Simulation summary

ordered Ba0.5Ca1.5LaN2 in Pm by vdW-DF-cx (remark: doubtful: it includes the strain energy of another functional's geometry) => mixing enthalpy with respect to R-3m Ca2LaN2 and R-3m Ba2LaN2 8.986 meV atom⁻¹